Relaxed structures from a DFT study of these cases:
- an O vacancy with 2 N in place of 2 O beside it near the interface of amorphous La2O3 on amorphous SiO2
- an O vacancy near the interface of amorphous La2O3 on amorphous SiO2

They can include metastable forms and reference structures, such as a clean host or a free molecule. Learned potentials proposed many of the starting structures, and made any amorphous part.

A periodic cell (La36N2O121Si35), relaxed in r2SCAN:
194
Lattice="11 0 0 0 11 0 0 0 26.0342" pbc="T T T"
La 4.881 10.467 0.078
O 4.655 5.794 0.213
O 5.814 8.131 0.279
La 1.303 0.857 0.387
O 0.944 8.164 0.367
O 7.389 10.844 0.56
O 2.725 3.381 0.675
O 9.95 0.433 0.813
La 8.667 2.984 0.769
O 0.12 3.272 0.881
La 10.244 6.463 0.877
O 2.977 10.487 1.07
O 6.032 3.229 1.495
La 2.728 6.921 1.459
O 8.684 4.992 2.142
La 7.24 9.001 2.446
O 5.341 10.592 2.447
O 0.788 6.075 2.565
O 9.49 8.303 2.552
La 6.325 5.293 2.771
O 1.358 1.111 2.883
O 8.563 2.067 2.852
La 2.539 3.589 3.109
O 3.956 5.572 3.169
La 10.052 0.157 3.298
O 2.642 8.268 3.359
La 6.305 1.545 3.483
La 3.058 10.604 3.465
O 6.347 7.488 3.969
O 4.034 2.315 4.138
La 9.568 3.983 4.195
La 0.183 7.652 4.178
O 7.922 10.361 4.324
O 6.962 4.02 4.521
O 1.052 3.718 4.869
O 0.386 9.949 4.852
O 10.127 1.749 5.033
La 3.995 7.216 5.039
O 10.042 5.825 5.592
O 6.204 1.375 5.85
La 1.247 1.585 5.872
O 3.015 10.757 5.882
La 7.408 8.653 6.042
O 1.751 7.462 6.066
La 5.319 3.581 6.225
O 3.744 5.311 6.409
La 8.449 1.088 6.479
La 1.364 5.205 6.676
O 5.24 8.452 6.715
La 1.318 9.529 7.058
O 8.755 3.145 7.547
La 4.844 10.786 7.557
O 10.602 0.297 7.69
O 1.578 2.931 7.734
O 8.892 8 7.706
O 7.382 10.38 7.668
La 8.811 5.66 7.791
O 6.44 4.983 7.958
O 4.981 2.255 8.333
O 10.982 5.257 8.542
O 2.727 10.392 8.574
La 4.982 6.858 8.897
La 10.577 2.782 9.156
La 9.301 9.858 9.16
La 7.045 3.055 9.316
La 3.179 3.253 9.501
O 4.918 9.152 9.864
O 8.841 1.381 10.005
O 8.695 4.551 10.111
N 3.143 5.968 10.065
La 0.884 6.084 10.525
O 0.063 8.591 10.483
O 1.048 3.657 10.754
La 2.895 10.153 10.794
O 2.656 1.4 10.937
N 6.152 6.595 11.011
O 8.507 9.855 11.382
O 6.521 2.433 11.624
O 4.125 3.69 11.714
La 6.358 8.859 11.676
La 7.996 5.418 12.119
La 8.492 1.148 12.224
La 4.293 6.021 12.39
O 4.836 10.642 12.375
La 1.925 2.686 12.646
Si 5.413 3.15 12.553
O 10.545 6.316 12.733
La 10.248 8.8 12.655
O 0.028 1.34 12.954
O 1.668 9.6 12.994
O 1.865 5.16 13.092
O 8.863 3.34 13.23
O 6.003 4.487 13.231
O 8.148 7.677 13.336
O 4.712 2.084 13.588
Si 4.772 0.458 13.742
Si 0.529 5.66 13.846
O 5.631 7.735 13.835
O 9.445 10.677 14.037
Si 10.608 0.722 14.409
O 3.363 0.154 14.491
Si 2.104 10.117 14.452
O 6.154 0.193 14.591
Si 7.069 7.715 14.56
Si 9.487 3.451 14.7
O 10.795 4.445 14.657
O 0.935 6.819 14.95
O 0.877 10.976 15.133
O 10.029 2.011 15.263
O 2.568 8.835 15.339
O 3.533 6.28 15.388
O 7.333 9.021 15.51
O 7.394 6.465 15.565
O 8.32 4.012 15.699
Si 2.268 7.306 15.723
Si 6.724 10.441 15.917
O 5.653 4.655 16.188
Si 7.245 5.059 16.318
Si 4.248 5.351 16.558
O 7.829 0.343 16.694
O 3.119 4.244 16.936
O 5.458 10.252 16.912
O 2.114 7.288 17.342
O 0.979 2.849 17.723
O 4.495 6.34 17.828
O 7.612 5.127 17.919
Si 8.293 1.108 18.031
O 9.901 1.301 18.101
O 7.566 2.549 18.182
Si 2.393 3.491 18.164
Si 3.362 7.373 18.382
Si 5.202 9.844 18.443
O 3.946 8.854 18.516
O 3.415 2.329 18.627
Si 10.756 2.52 18.738
O 9.762 3.798 18.899
Si 8.139 3.915 18.855
O 6.547 9.128 19.049
O 4.844 0.179 19.292
O 7.888 0.314 19.372
O 1.981 4.496 19.381
Si 3.765 1.26 19.783
O 2.88 6.908 19.831
Si 7.617 9.877 20.015
O 2.423 0.486 20.25
O 0.366 2.138 20.201
O 9.052 9.154 20.268
O 7.613 4.048 20.386
Si 2.529 5.5 20.52
O 4.386 2.124 21.015
Si 1.097 0.969 21.058
O 3.881 4.8 21.061
O 0.357 8.171 21.236
O 0.039 10.766 21.17
Si 10.27 9.364 21.341
O 6.824 10.086 21.405
O 1.513 5.886 21.737
Si 4.398 3.504 21.85
Si 7.454 3.793 21.965
Si 1.361 7.431 22.276
O 2.893 8.025 22.287
O 5.88 3.812 22.38
O 1.636 1.514 22.486
O 8.029 2.342 22.452
O 8.135 4.992 22.797
O 9.574 9.36 22.791
Si 6.312 10.046 22.902
O 4.769 9.626 23.139
O 3.478 3.338 23.179
Si 3.88 8.313 23.514
O 6.39 0.519 23.57
Si 2.434 2.18 23.73
O 7.182 8.982 23.749
Si 7.577 1.619 23.847
O 0.845 7.706 23.784
O 4.881 7.118 23.928
Si 8.761 8.67 23.974
O 8.994 7.092 24.078
Si 8.31 5.624 24.274
O 8.815 0.814 24.536
O 1.292 2.962 24.607
O 0.936 10.281 24.734
O 3.337 1.315 24.751
O 7.01 2.684 24.89
O 3.044 8.65 24.875
O 6.867 5.886 25.017
Si 1.339 8.776 24.973
O 9.23 4.825 25.28
Si 5.574 6.822 25.396
O 9.171 9.287 25.411
La 4.901 3.519 25.626
O 1.31 5.474 25.867
Si 8.827 10.826 25.875
Si 1.309 3.895 26.005

A periodic cell (La36N2O121Si35, charge +4), relaxed in r2SCAN:
194
Lattice="11 0 0 0 11 0 0 0 26.0342" pbc="T T T"
Si 1.268 3.938 0
O 4.676 5.878 0.28
O 5.942 8.177 0.28
La 1.415 0.86 0.36
O 0.98 8.206 0.405
O 7.478 10.925 0.547
La 8.779 2.972 0.646
O 2.739 3.516 0.616
La 10.22 6.552 0.698
O 10.032 0.497 0.767
O 0.143 3.339 1.02
O 3.173 10.569 1.017
La 2.689 6.857 1.438
O 5.571 3.26 1.643
O 8.734 5.08 2
La 7.314 9.114 2.324
O 0.621 6.082 2.549
O 5.515 10.646 2.462
La 6.416 5.379 2.684
O 9.593 8.656 2.747
O 8.72 2.187 2.798
O 1.506 1.036 2.895
La 3.25 3.497 2.93
La 10.168 0.196 3.237
O 4.034 5.675 3.277
O 2.606 8.276 3.303
La 3.313 10.558 3.351
La 6.538 1.602 3.544
La 10.282 4.082 3.657
O 6.447 7.598 3.928
La 0.321 7.756 4.125
O 8.034 10.571 4.329
O 4.017 1.99 4.448
O 6.612 4.002 4.392
O 1.585 3.787 4.576
O 10.431 1.937 4.973
La 4.138 7.425 5.026
O 0.449 10.106 5.087
La 1.641 1.641 5.467
O 10.261 5.719 5.465
La 7.657 8.569 5.813
O 3.462 10.185 5.829
O 6.596 1.556 5.974
O 1.818 7.489 6.085
La 5.384 3.568 6.246
La 8.764 1.023 6.384
La 1.776 5.161 6.451
O 4.106 5.624 6.677
O 5.601 8.362 6.696
La 1.583 9.61 7.012
O 1.735 2.894 7.496
La 9.055 5.352 7.497
O 7.661 10.261 7.481
La 5.155 10.707 7.512
O 6.808 4.804 7.798
O 9.221 2.962 7.85
O 8.179 7.465 7.931
O 10.657 10.847 8.106
O 5.235 2.198 8.406
O 0.501 5.774 8.477
O 2.946 0.084 8.576
La 5.712 6.854 8.563
N 1.617 5.603 9.034
La 10.83 1.949 9.208
La 9.103 9.446 9.222
La 3.183 2.542 9.33
La 7.281 3.005 9.337
O 5.007 9.199 9.606
O 8.835 1.357 10.177
O 8.799 4.875 10.274
O 0.99 3.548 10.562
O 10.574 8.052 10.629
La 2.962 10.112 10.688
La 10.941 5.679 10.895
O 2.391 1.205 11.06
N 5.767 6.551 11.078
O 8.33 9.798 11.404
O 3.885 3.746 11.533
O 6.413 2.638 11.579
La 6.221 8.804 11.7
La 8.283 1.126 12.343
La 7.664 5.375 12.302
O 4.765 10.637 12.282
Si 5.149 3.2 12.41
La 1.787 2.692 12.655
La 4.099 6.081 12.73
La 10.035 8.731 12.791
O 1.582 9.506 12.8
O 10.883 1.356 12.945
O 1.554 5.199 13.023
O 10.165 6.237 13.096
O 8.758 3.365 13.263
O 5.638 4.473 13.294
O 7.883 7.683 13.321
O 4.464 2.063 13.377
Si 4.613 0.458 13.661
O 5.43 7.693 13.898
Si 0.334 5.606 14.037
O 9.271 10.668 13.994
O 3.183 0.121 14.332
Si 1.975 10.023 14.28
Si 10.47 0.679 14.381
O 5.963 0.255 14.565
Si 6.883 7.736 14.624
Si 9.371 3.402 14.759
O 10.766 4.279 14.778
O 0.714 10.808 14.987
O 0.816 6.743 15.091
O 2.487 8.746 15.141
O 9.85 1.92 15.259
O 3.423 6.231 15.404
O 7.138 9.089 15.474
O 7.27 6.478 15.575
O 8.209 4.039 15.705
Si 2.185 7.297 15.76
Si 6.544 10.517 15.927
O 5.562 4.667 16.226
Si 7.147 5.076 16.377
Si 4.159 5.35 16.63
O 7.673 0.403 16.672
O 5.296 10.309 16.925
O 3.023 4.269 17.009
O 2.074 7.412 17.355
O 0.878 2.893 17.747
O 4.42 6.403 17.834
Si 8.189 1.148 18.021
O 9.796 1.353 18.046
O 7.538 5.161 17.953
O 7.452 2.583 18.188
Si 2.296 3.493 18.23
Si 3.302 7.435 18.429
Si 5.136 9.9 18.484
O 3.894 8.901 18.609
O 3.327 2.331 18.66
Si 10.652 2.536 18.754
Si 8.032 3.93 18.896
O 9.648 3.802 18.967
O 6.512 9.177 19.004
O 4.813 0.23 19.349
O 7.847 0.337 19.368
O 1.904 4.48 19.462
Si 3.708 1.292 19.833
O 2.773 6.924 19.839
Si 7.596 9.886 19.989
O 0.277 2.121 20.195
O 2.381 0.505 20.316
O 9.03 9.165 20.252
O 7.443 4.066 20.405
Si 2.474 5.518 20.554
Si 1.03 0.989 21.076
O 4.315 2.18 21.061
O 3.872 4.87 21.059
O 10.995 10.772 21.206
O 0.349 8.18 21.258
Si 10.247 9.361 21.328
O 6.804 10.059 21.393
O 1.491 5.894 21.801
Si 4.322 3.569 21.873
Si 7.348 3.84 21.987
Si 1.348 7.446 22.302
O 2.893 8.02 22.326
O 1.534 1.582 22.507
O 7.968 2.415 22.492
O 5.79 3.829 22.498
O 8.044 5.065 22.776
O 9.552 9.333 22.785
Si 6.314 10.04 22.887
O 3.348 3.458 23.184
O 4.774 9.634 23.195
Si 3.896 8.3 23.535
O 6.399 0.51 23.579
Si 2.348 2.258 23.719
O 0.836 7.734 23.822
O 7.179 9.005 23.783
Si 7.559 1.635 23.853
O 4.926 7.125 23.96
Si 8.754 8.682 23.984
O 8.966 7.104 24.183
Si 8.286 5.622 24.261
O 8.85 0.871 24.51
O 3.316 1.419 24.721
O 1.198 2.966 24.678
O 0.997 10.303 24.771
O 3.073 8.62 24.914
O 6.971 2.626 24.976
Si 1.379 8.789 24.987
O 6.867 5.833 25.087
O 9.262 4.791 25.196
Si 5.62 6.862 25.427
O 9.208 9.316 25.416
La 4.881 3.616 25.489
Si 8.908 10.876 25.833
O 1.217 5.517 25.861
La 5.014 10.547 25.966

A periodic cell (La36N2O121Si35, charge +3, net moment 1 μB), relaxed in r2SCAN:
194
Lattice="11 0 0 0 11 0 0 0 26.0342" pbc="T T T"
La 4.879 10.54 0.016
O 4.628 5.873 0.285
O 5.87 8.183 0.274
La 1.3 0.881 0.378
O 0.879 8.197 0.414
O 2.644 3.522 0.643
O 7.365 10.948 0.57
La 8.672 2.997 0.702
La 10.147 6.514 0.713
O 9.925 0.494 0.806
O 0.037 3.347 0.952
O 3.008 10.535 1.056
La 2.618 6.851 1.441
O 5.485 3.22 1.635
O 8.631 5.097 2.014
La 7.214 9.118 2.363
O 5.36 10.621 2.467
O 0.537 6.063 2.555
La 6.285 5.386 2.708
O 1.396 1.149 2.834
O 8.576 2.216 2.843
O 9.497 8.684 2.859
La 3.054 3.506 2.997
O 3.914 5.691 3.233
La 10.082 0.215 3.261
O 2.523 8.256 3.291
La 3.104 10.573 3.401
La 6.365 1.605 3.525
La 10.181 4.128 3.737
O 6.361 7.582 3.883
La 0.259 7.752 4.152
O 7.942 10.604 4.332
O 6.34 3.992 4.403
O 3.813 1.956 4.462
O 1.456 3.834 4.689
O 10.337 1.979 4.949
O 0.612 10.161 4.907
La 4.053 7.447 5.003
O 10.214 5.691 5.506
La 1.494 1.661 5.556
La 7.717 8.647 5.819
O 3.502 9.959 5.826
O 6.38 1.56 5.9
O 1.738 7.502 6.09
La 8.598 1.223 6.33
La 5.188 3.548 6.293
La 1.494 5.211 6.624
O 3.873 5.644 6.714
O 5.663 8.215 6.734
La 1.535 9.617 6.991
O 1.869 2.881 7.542
O 7.669 10.379 7.458
La 5.17 10.599 7.517
O 9.119 7.963 7.569
O 10.739 0.385 7.727
O 8.949 3.17 7.716
La 9.007 5.631 7.696
O 6.535 4.986 7.891
O 5.229 2.122 8.384
La 5.083 6.749 8.453
O 0.134 5.158 8.6
O 2.931 10.841 8.585
La 10.809 2.519 8.959
La 9.42 9.852 9.019
La 7.182 3.088 9.307
La 3.207 2.164 9.402
O 5.18 9.201 9.515
O 8.999 1.413 10.033
O 8.353 5.025 10.261
O 0.395 8.773 10.405
La 1.094 5.723 10.618
N 3.379 6.634 10.615
O 1.265 3.434 10.681
La 2.75 9.704 10.697
N 4.617 6.935 10.945
O 2.575 0.872 11.204
O 8.488 9.706 11.221
O 4.094 3.544 11.446
O 6.564 2.313 11.513
La 6.281 8.762 11.475
La 8.506 1.004 12.166
Si 5.374 3.044 12.312
O 5.007 10.467 12.318
La 8.188 5.247 12.407
La 10.314 8.729 12.522
La 2.011 2.432 12.69
O 10.635 6.178 12.681
O 10.984 1.332 12.945
O 5.954 4.393 13.022
La 4.131 5.88 13.005
O 1.665 9.43 12.989
O 1.824 4.912 13.23
O 8.194 7.603 13.248
O 8.858 3.19 13.258
O 4.691 1.977 13.377
Si 4.826 0.357 13.641
O 5.717 7.533 13.723
Si 0.497 5.537 13.921
O 9.526 10.528 13.951
O 3.396 0.042 14.34
Si 10.613 0.64 14.378
Si 2.116 10.037 14.41
Si 7.136 7.648 14.498
O 6.146 0.191 14.59
O 10.623 4.434 14.733
Si 9.421 3.311 14.767
O 0.917 6.742 14.958
O 0.937 10.972 15.063
O 9.99 1.879 15.281
O 2.529 8.795 15.371
O 7.278 8.974 15.419
O 3.48 6.284 15.472
O 7.483 6.364 15.459
O 8.184 3.868 15.672
Si 2.184 7.294 15.805
Si 6.687 10.393 15.911
O 5.589 4.729 16.144
Si 7.212 5.01 16.306
O 7.8 0.267 16.7
Si 4.196 5.352 16.668
O 5.418 10.173 16.888
O 3.074 4.24 16.995
O 2.035 7.27 17.407
O 0.889 2.885 17.73
O 7.56 5.084 17.894
O 4.433 6.353 17.911
Si 8.24 1.068 18.038
O 9.844 1.287 18.097
O 7.495 2.506 18.167
Si 2.297 3.505 18.22
Si 5.138 9.844 18.444
Si 3.287 7.392 18.455
O 3.863 8.875 18.527
O 3.306 2.343 18.694
Si 10.684 2.506 18.757
O 9.666 3.762 18.948
Si 8.049 3.869 18.867
O 6.469 9.122 19.069
O 4.781 0.206 19.248
O 7.839 0.288 19.384
O 1.873 4.54 19.402
Si 3.699 1.252 19.815
O 2.802 6.935 19.898
Si 7.541 9.863 20.042
O 0.328 2.118 20.198
O 2.379 0.455 20.306
O 8.963 9.13 20.328
O 7.463 4.026 20.374
Si 2.446 5.51 20.56
O 3.811 4.788 21.039
Si 1.034 0.949 21.076
O 4.329 2.107 21.053
O 10.966 10.756 21.18
O 0.287 8.161 21.285
Si 10.202 9.356 21.372
O 6.723 10.107 21.416
O 1.461 5.887 21.803
Si 4.308 3.505 21.857
Si 7.339 3.827 21.965
Si 1.297 7.435 22.325
O 2.827 8.04 22.344
O 5.775 3.822 22.438
O 1.536 1.518 22.513
O 7.941 2.404 22.498
O 8.015 5.064 22.752
O 9.531 9.372 22.84
Si 6.24 10.068 22.917
O 3.35 3.385 23.173
O 4.702 9.653 23.217
O 6.328 0.538 23.601
Si 3.823 8.321 23.56
Si 2.325 2.219 23.732
O 0.779 7.716 23.838
O 7.122 9.014 23.767
Si 7.5 1.653 23.872
O 4.843 7.136 23.966
Si 8.692 8.698 24.006
Si 8.226 5.631 24.245
O 8.908 7.116 24.162
O 8.771 0.87 24.538
O 1.173 2.973 24.643
O 3.261 1.39 24.766
O 0.901 10.297 24.775
O 2.993 8.632 24.936
O 6.918 2.673 24.966
O 6.801 5.852 25.048
Si 1.294 8.789 25.008
O 9.186 4.799 25.194
Si 5.556 6.865 25.426
La 4.804 3.598 25.543
O 9.098 9.32 25.455
O 1.15 5.52 25.834
Si 8.798 10.885 25.869
Si 1.196 3.942 26.009

A periodic cell (La36N2O121Si35, charge +2, net moment 2 μB), relaxed in r2SCAN:
194
Lattice="11 0 0 0 11 0 0 0 26.0342" pbc="T T T"
La 4.823 10.521 0.039
O 5.788 8.195 0.289
La 1.281 0.82 0.395
O 4.684 5.847 0.352
O 0.851 8.089 0.356
O 7.341 10.933 0.558
O 2.728 3.263 0.687
La 10.388 6.178 0.738
O 9.896 0.509 0.818
La 8.598 2.982 0.768
O 0.096 3.479 0.863
O 2.926 10.379 1.104
La 2.757 7.093 1.439
O 5.969 3.284 1.526
O 8.686 5.04 2.137
La 7.203 9.148 2.434
O 0.876 6.089 2.537
O 5.302 10.704 2.455
La 6.25 5.394 2.745
O 1.321 1.169 2.837
O 8.502 2.127 2.878
O 9.485 8.728 2.958
La 2.432 3.783 3.07
La 10.036 0.19 3.3
O 3.927 5.634 3.325
O 2.598 8.331 3.356
La 6.322 1.617 3.493
La 3.023 10.632 3.466
O 6.323 7.611 3.914
La 0.239 7.718 4.135
La 9.463 4.089 4.238
O 7.843 10.562 4.374
O 6.783 4.083 4.509
O 3.568 2.438 4.571
O 0.924 3.904 4.817
O 0.635 10.162 4.881
O 10.131 1.85 5.012
La 4.026 7.458 5.103
O 9.917 5.966 5.598
La 1.293 1.738 5.658
O 6.211 1.528 5.824
O 3.477 10.003 5.834
La 7.67 8.605 5.915
O 1.687 7.541 6.089
La 5.154 3.618 6.212
La 8.438 1.173 6.419
La 1.382 5.28 6.673
O 3.772 5.616 6.775
O 5.599 8.195 6.818
La 1.46 9.662 6.999
O 8.832 3.259 7.539
O 7.532 10.377 7.547
La 5.067 10.604 7.542
O 1.643 2.955 7.598
O 10.693 0.407 7.693
O 9.052 8.057 7.72
La 8.869 5.746 7.862
O 6.464 5.046 8.04
O 5.108 2.176 8.289
O 0.085 5.312 8.599
O 2.865 10.875 8.567
La 4.96 6.797 8.663
La 10.623 2.76 9.04
La 9.412 9.935 9.093
La 7.069 3.084 9.261
La 3.087 2.224 9.369
O 4.99 9.11 9.615
O 8.902 1.407 9.953
O 8.702 4.641 10.189
O 0.278 8.741 10.464
La 1.015 5.928 10.62
N 3.132 6.917 10.647
O 1.212 3.545 10.657
La 2.724 9.727 10.74
N 6.126 6.536 10.943
O 2.518 0.977 11.187
O 8.464 9.812 11.29
O 4.109 3.618 11.39
O 6.515 2.316 11.492
La 6.329 8.818 11.511
La 8.508 1.117 12.165
La 8.078 5.324 12.224
Si 5.337 3.059 12.306
O 4.835 10.441 12.331
La 1.96 2.559 12.646
La 10.256 8.786 12.598
La 4.231 5.971 12.713
O 10.584 6.25 12.684
O 10.981 1.379 12.969
O 1.597 9.506 13.014
O 5.927 4.358 13.074
O 1.867 5.085 13.104
O 8.83 3.287 13.234
O 4.597 1.986 13.32
O 8.146 7.638 13.256
Si 4.724 0.375 13.627
O 5.646 7.632 13.733
Si 0.524 5.603 13.857
O 9.455 10.628 13.967
O 3.323 0.107 14.4
Si 10.578 0.7 14.4
Si 2.062 10.078 14.442
O 6.079 0.232 14.547
Si 7.078 7.7 14.493
O 10.753 4.404 14.641
Si 9.45 3.398 14.715
O 0.918 6.772 14.941
O 0.858 10.972 15.115
O 9.961 1.955 15.276
O 3.505 6.272 15.385
O 2.525 8.815 15.359
O 7.271 9.044 15.382
O 7.396 6.456 15.504
O 8.276 4.004 15.666
Si 2.224 7.29 15.749
Si 6.651 10.448 15.865
O 5.623 4.683 16.131
Si 7.221 5.063 16.3
Si 4.214 5.331 16.574
O 7.749 0.328 16.675
O 5.393 10.187 16.848
O 3.085 4.22 16.918
O 2.077 7.24 17.358
O 0.93 2.825 17.696
O 4.462 6.316 17.836
O 7.58 5.121 17.892
Si 8.228 1.09 18.021
O 9.839 1.278 18.083
O 7.514 2.541 18.164
Si 2.334 3.48 18.153
Si 3.327 7.346 18.404
Si 5.154 9.822 18.4
O 3.899 8.831 18.502
O 3.362 2.339 18.645
Si 10.708 2.49 18.718
Si 8.099 3.903 18.838
O 9.719 3.774 18.878
O 6.504 9.117 19.005
O 4.796 0.173 19.221
O 1.902 4.513 19.336
O 7.826 0.299 19.366
Si 3.721 1.234 19.764
O 2.864 6.88 19.855
Si 7.551 9.858 20.005
O 2.382 0.45 20.227
O 0.334 2.111 20.176
O 8.985 9.144 20.29
O 7.571 4.063 20.365
Si 2.457 5.468 20.514
Si 1.056 0.936 21.034
O 4.358 2.062 21.016
O 3.772 4.715 21.067
O 0.315 8.165 21.235
O 10.982 10.751 21.168
Si 10.216 9.349 21.347
O 6.722 10.037 21.383
O 1.446 5.868 21.729
Si 4.35 3.444 21.846
Si 7.396 3.831 21.945
Si 1.31 7.41 22.269
O 2.848 7.994 22.317
O 5.823 3.819 22.356
O 1.607 1.467 22.469
O 7.984 2.397 22.467
O 8.036 5.066 22.768
O 9.546 9.331 22.814
Si 6.266 10.017 22.898
O 3.479 3.245 23.211
O 4.728 9.599 23.211
O 6.373 0.5 23.546
Si 3.824 8.284 23.551
Si 2.417 2.088 23.721
O 7.146 8.953 23.74
Si 7.523 1.637 23.833
O 0.779 7.671 23.78
O 4.815 7.086 23.998
Si 8.724 8.674 24.008
O 8.965 7.094 24.189
Si 8.245 5.631 24.263
O 8.782 0.871 24.533
O 1.286 2.879 24.621
O 3.289 1.196 24.751
O 0.855 10.243 24.778
O 6.918 2.664 24.903
O 2.965 8.615 24.904
Si 1.259 8.734 24.97
O 6.822 5.881 25.059
O 9.165 4.745 25.203
Si 5.558 6.854 25.448
O 9.1 9.339 25.436
La 4.88 3.592 25.614
O 1.501 5.433 25.789
Si 8.782 10.888 25.866
Si 1.376 3.857 25.969

A periodic cell (La36N2O121Si35), relaxed in r2SCAN:
194
Lattice="11 0 0 0 11 0 0 0 26.0342" pbc="T T T"
La 4.845 10.48 0.099
O 4.628 5.813 0.257
O 5.783 8.153 0.289
La 1.262 0.867 0.381
O 0.907 8.164 0.375
O 7.338 10.862 0.56
O 2.662 3.402 0.674
O 9.896 0.455 0.815
La 8.629 3.007 0.798
O 0.06 3.275 0.866
La 10.19 6.486 0.902
O 2.941 10.497 1.096
O 5.863 3.22 1.543
La 2.678 6.911 1.489
O 8.618 4.996 2.17
La 7.208 9.045 2.471
O 5.307 10.609 2.473
O 0.728 6.095 2.58
O 9.494 8.363 2.598
O 1.282 1.132 2.835
La 6.206 5.345 2.759
O 8.469 2.061 2.871
La 2.463 3.588 3.107
La 10.026 0.169 3.275
O 3.875 5.545 3.265
O 2.588 8.258 3.343
La 6.242 1.586 3.507
La 2.993 10.577 3.482
O 6.303 7.519 3.932
La 0.2 7.684 4.187
La 9.43 4.042 4.272
O 3.69 2.188 4.386
O 7.974 10.329 4.37
O 6.785 4.054 4.499
O 0.945 3.784 4.839
O 0.595 10.077 4.845
O 10.113 1.767 4.983
La 4.012 7.388 5.15
O 9.873 5.936 5.562
La 1.221 1.617 5.737
O 6.301 1.469 5.792
O 3.43 9.955 5.842
La 7.637 8.508 6.006
O 1.691 7.462 6.09
La 5.244 3.615 6.281
La 8.48 1.093 6.471
O 3.76 5.462 6.62
La 1.412 5.193 6.671
O 5.564 8.17 6.84
La 1.47 9.568 7.039
O 8.865 3.221 7.453
O 10.733 0.3 7.603
O 1.612 2.879 7.611
O 7.537 10.297 7.574
La 5.067 10.529 7.587
O 9.105 8.005 7.75
La 8.856 5.685 7.866
O 6.475 4.91 7.966
O 5.119 2.092 8.271
O 0.08 5.288 8.547
O 2.85 10.786 8.577
La 4.996 6.813 8.941
La 10.61 2.852 9.108
La 9.456 9.878 9.12
La 7.065 3.028 9.263
La 3.081 2.166 9.376
O 5.066 9.175 9.636
O 8.913 1.369 9.897
O 8.775 4.501 10.113
O 0.261 8.686 10.478
O 1.258 3.528 10.633
La 1.022 6.057 10.597
N 3.122 6.955 10.573
La 2.792 9.649 10.768
N 6.247 6.59 10.965
O 2.519 0.959 11.188
O 4.146 3.575 11.323
O 8.569 9.838 11.322
O 6.524 2.261 11.498
La 6.406 8.844 11.586
La 8.562 1.154 12.142
La 7.999 5.402 12.1
Si 5.353 3.053 12.287
O 4.748 10.403 12.379
La 4.305 6.057 12.473
La 1.989 2.608 12.611
La 10.27 8.802 12.645
O 10.578 6.308 12.678
O 0.003 1.423 12.988
O 5.944 4.353 13.036
O 1.595 9.55 13.04
O 1.863 5.112 13.072
O 8.812 3.326 13.225
O 4.593 1.995 13.309
O 8.172 7.674 13.326
Si 4.688 0.385 13.633
Si 0.529 5.639 13.82
O 5.653 7.678 13.792
O 9.441 10.696 13.99
Si 10.577 0.756 14.415
O 3.3 0.171 14.455
O 6.054 0.239 14.546
Si 7.08 7.731 14.535
Si 2.051 10.126 14.464
O 10.749 4.46 14.633
Si 9.446 3.457 14.69
O 0.93 6.811 14.915
O 0.835 0 15.148
O 9.97 2.023 15.283
O 3.514 6.307 15.377
O 2.527 8.861 15.377
O 7.288 9.08 15.433
O 7.396 6.517 15.588
O 8.288 4.05 15.684
Si 2.237 7.32 15.718
Si 6.654 10.487 15.859
O 5.634 4.703 16.148
Si 7.228 5.098 16.317
Si 4.224 5.374 16.549
O 7.758 0.393 16.643
O 3.1 4.259 16.923
O 5.419 10.253 16.885
O 2.076 7.269 17.336
O 0.94 2.872 17.702
O 4.467 6.356 17.824
O 7.573 5.145 17.922
Si 8.241 1.128 17.992
O 9.851 1.319 18.07
Si 2.354 3.514 18.148
O 7.519 2.569 18.176
Si 3.325 7.383 18.374
Si 5.159 9.857 18.419
O 3.898 8.87 18.49
O 3.368 2.352 18.626
Si 10.714 2.53 18.712
O 9.723 3.809 18.886
Si 8.1 3.928 18.854
O 6.492 9.139 19.05
O 4.798 0.196 19.262
O 7.844 0.315 19.326
O 1.936 4.526 19.357
Si 3.724 1.274 19.771
O 2.853 6.926 19.829
Si 7.567 9.897 20.005
O 2.385 0.496 20.243
O 0.326 2.143 20.173
O 9 9.172 20.275
O 7.584 4.061 20.389
Si 2.487 5.516 20.508
Si 1.054 0.981 21.044
O 4.351 2.13 21.006
O 3.833 4.802 21.046
O 0.315 8.187 21.239
O 10.995 10.78 21.163
Si 10.226 9.379 21.342
O 6.783 10.136 21.398
O 1.471 5.901 21.726
Si 4.356 3.512 21.84
Si 7.411 3.812 21.97
Si 1.32 7.442 22.276
O 2.854 8.031 22.292
O 5.834 3.832 22.373
O 1.586 1.533 22.473
O 7.977 2.363 22.471
O 8.089 5.008 22.808
O 9.541 9.373 22.797
Si 6.269 10.071 22.895
O 4.73 9.633 23.131
O 3.434 3.347 23.168
Si 3.839 8.328 23.521
O 6.337 0.538 23.58
Si 2.382 2.197 23.719
O 7.142 9.003 23.734
O 0.808 7.709 23.787
Si 7.524 1.64 23.863
O 4.829 7.128 23.952
Si 8.717 8.688 23.976
O 8.946 7.109 24.089
Si 8.263 5.641 24.286
O 8.766 0.83 24.538
O 1.243 2.988 24.593
O 3.279 1.333 24.748
O 0.88 10.28 24.745
O 6.959 2.696 24.92
O 3.002 8.674 24.878
O 6.818 5.899 25.028
Si 1.297 8.778 24.98
O 9.179 4.846 25.3
Si 5.533 6.84 25.416
O 9.119 9.305 25.416
La 4.835 3.53 25.629
O 1.242 5.489 25.878
Si 8.775 10.845 25.875
Si 1.247 3.909 25.996
